Ni5As [Cmmm] by r²SCAN => 3d-projected local density of states at the Fermi level per eV per nickel atom 1.13, 4s-projected local density of states at the Fermi level per eV per arsenic atom 0.072, 4p-projected local density of states at the Fermi level per eV per arsenic atom 0.30
RaBrF [P4/nmm] by HSE06 => calculated minimum direct band gap 6.13 eV, calculated Eg^SOC 5.89 eV, calculated minimum direct band gap with spin-orbit coupling 5.89 eV